DFT results

formula & method & remark & bond dissociation energy at 0 K [eV] \\
\hline
gas-phase dissociation GeMe3 → GeMe2 + CH3 & CCSD(T)//ωB97X-D3(BJ) & not checked against measurements; a structure keeps a stray imaginary mode & 2.05 \\
gas-phase dissociation GeCl3(NEtMe) → GeCl3 + NEtMe & r2SCAN-D4//ωB97X-D3(BJ) & not checked against measurements & 2.73 \\